First-principles data

[ωB97M-V//ωB97X-D3(BJ)] the gas-phase dissociation SeHBr⁺ → SeH + Br⁺ (remark: not checked against measurements): dissociation energy at 0 K = 4.45 eV
[HSE06 on r2SCAN geometries] a-InGaZnO4 model prepared by cooling at 3 K/ps, In atom (bonded to 6 O; 3.93 Å from the defect) at interstitial H (charge +1; as a hydroxyl; nearest metals Ga at 2.3 Å, Ga at 2.4 Å, In at 2.6 Å, Ga at 3.0 Å and Ga at 3.0 Å) (remark: such values missed their lab check, which had only other elements; a learned potential made the glass): quadrupole coupling C_Q of ¹¹⁵In = -267 MHz
[DD-RSH-CAM] cubic BN, H_i center (remark: a further charge may be stable; not checked against measurements): highest stable charge = 1 e, lowest stable charge = -1 e
[r2SCAN molecular dynamics] bare Cu(111), one impact of a neutral 50 eV Ar atom, incident along the normal, aimed at a point 0.1 Å from the middle of the widest gap between the top atoms, on a line that passes 1.36 Å from Cu at the top and 1.47 Å from Cu at the top, slab at 0 K, depths below the host's highest atom, negative above it (remark: one trajectory, not a mean): gain in potential energy (at 22.7 fs) = 20.59 eV, gain in potential energy (at 29.2 fs) = 17.17 eV, gain in potential energy (at 90.4 fs) = 26.40 eV, gain in potential energy (at 213.7 fs) = 20.02 eV, gain in potential energy (at 301.7 fs) = 16.57 eV, gain in potential energy (at 353 fs) = 15.10 eV
[one-shot HSE06 on r2SCAN+rVV10 orbitals and geometries] polar o-phase (Pca21) Hf0.5Zr0.5O2 (111) film with 4 layers of metal ions and vacuum on both sides, polar along c, Hf and Zr ordered in alternate layers, positive face carrying 1 extra OH⁻ and negative face 1 extra H⁺ per 45 Å² (remark: not checked against measurements): surface energy (mean of both faces, relative to the crystal and free H2O at 0 K) = 0.94 J/m2, energy relative to the bulk monoclinic (P21/c) phase and free H2O at 0 K = 400.7 meV per cation, energy of the crystal that it was cut from relative to the bulk monoclinic (P21/c) phase = 66.1 meV per cation, energy change from the bare film (per pair of charges put on the faces, taking up H2O, negative if favorable) = -1.835 eV
[ωB97M-V//ωB97X-D3(BJ)] gas-phase dissociation SiMe2F(NHSiMe3) → SiMe2F + NHSiMe3 (remark: not checked against measurements): bond dissociation energy at 0 K = 5.22 eV
[CCSD(T)//ωB97X-D3(BJ)] gas-phase EI fragmentation IrF2(NH2) + e⁻ → [IrF(NH2)]⁺ + F + 2e⁻ (remark: not checked against measurements): thermochemical threshold energy at 0 K = 12.90 eV
[HSE06 on r2SCAN geometries] amorphous In-Ga-Zn oxide (In:Ga:Zn = 2:3:1), O atom (bonded to 1 In, 2 Ga and 1 Zn at 1.83 to 2.37 Å), defect-free, quenched sample 1 (remark: such values missed their lab check; a learned potential made the glass): quadrupole coupling C_Q of ¹⁷O = 4.36 MHz
[TASK on r2SCAN geometries] F-43m InAs with [Se_As] = 1.1×10²¹ cm⁻³ (6.25% of As sites), periodically arranged neutral impurities, cell dimensions from r2SCAN+rVV10 for the undoped crystal, no spin-orbit interaction (remark: not checked against measurements; the sampled k-points may miss some valleys): Fermi level above the conduction band edge = 1.384 eV
[harmonic transition-state theory on rev-vdW-DF2] cleavage of adsorbed CH3C(CH3)O into adsorbed CH3CCH3 and one O adatom on the Si-terminated (021) face of TiSi2 in the C49 structure (lattice constants ordered a < c < b) (remark: this method missed its lab check on barriers): log10 of the backward rate constant in s⁻¹ (300 °C, per site at unit coverages) = 3.9, log10 of the reaction probability per collision from the gas (300 °C) = 0.0
[scalar-relativistic r2SCAN] isolated system of one neutral phosphorus atom and one neutral bismuth atom, lowest state found, a positive value means Bi is the positive end of the dipole: dipole moment (0.3 Å apart) = 1.08 D, dipole moment (0.35 Å apart) = 2.10 D, dipole moment (0.4 Å apart) = 2.77 D, dipole moment (0.45 Å apart) = 0.73 D, dipole moment (0.5 Å apart) = 1.56 D, dipole moment (0.6 Å apart) = -1.03 D
[transition-state theory on optB88-vdW//r2SCAN+rVV10] amorphous WO3 with 4.1 × 10¹⁴ OH/cm² (model of W native oxide), reaction MoOCl4 → MoOCl3* + Cl*, in-plane cell area 1.46 nm², pressure of the gas 10 Pa (remark: r2SCAN+rVV10 missed its lab check on sticking probabilities; one patch of a glass that a learned potential made; the product can fall back, so it assumes a further step that takes 1 s; with estimated vibrations): log10 of the net rate per site in s⁻¹, ignoring competing reactions (150 °C) = -0.4, log10 of the net rate per site in s⁻¹, ignoring competing reactions (250 °C) = -3.0, log10 of the net rate per site in s⁻¹, ignoring competing reactions (350 °C) = -4.8, log10 of the net rate per site in s⁻¹, ignoring competing reactions (450 °C) = -6.1
[ωB97M-V//r2SCAN+rVV10] amorphous SiO2 with 1.4 free OH per nm², ligand transfer O* + SF4 → O-SF3* + F*, which hands F to a top Si atom (originally bonded to 4 O), 1.45 nm² slab cell (remark: not checked against measurements; one patch of a glass that a learned potential made; the site is in a strained three-membered ring; the surface is metastable, as it has a lower form): adsorption energy before reaction (negative if bound) = -0.49 eV
[r2SCAN + dilute-defect thermodynamics with r2SCAN vibrations] NiSi (space group Pnma), Si_i center, most favourable hollow-site position identified, excluding dumbbell configurations (remark: not checked against measurements): log10 of the equilibrium concentration per lattice site at 400 °C (stoichiometric crystal) = -23.8, log10 of the equilibrium concentration per lattice site at 400 °C (0.2 at.% excess Ni) = -29.2, log10 of the equilibrium concentration per lattice site at 400 °C (0.2 at.% excess Si) = -17.6
[ωB97M-V//r2SCAN+rVV10] HNEt2 adsorbed on hydroxylated monoclinic ZrO2(-111), with 4.5 bridging OH per nm², molecular adsorption, coverage 0.75 nm⁻² (remark: not checked against measurements): adsorption energy (negative if bound) = -1.45 eV
[PBEsol on HSE06 geometries] wurtzite AlN (space group P63mc), V_Al center, charge -2, spin 1/2, about Cs symmetry, nucleus: Al with 4 N at 1.87 to 1.90 Å, 1.87 Å from the atom with the most spin, mean of 2 alike (remark: the isotropic part lacks core polarization): isotropic ²⁷Al hyperfine coupling a = -21.8 MHz, axial ²⁷Al hyperfine coupling b (A∥ = a + 2b) = 0.93 MHz